fluorinated rutile GeO2(110) (5.6 terminal F/nm², 5.6 bridging F/nm²) after replacement of 3.7 O/nm² with 2 F each, 1.07 nm² slab cell | r2SCAN+rVV10 (remark: a rebuilt layer, which a real surface needn't reach; sensitive to the slab's thickness) | r(F-Ge), average bond length for added F atoms bonded to 1 Ge: 1.699 Å